Computed values

PET-MAD-S 1.6 (machine-learned potential) gives HgSn2Se3 [No. 15] a ΔHf of -0.30 eV/atom.
r²SCAN gives GaAlTe5 [No. 82] a ΔHf of -0.35 eV/atom.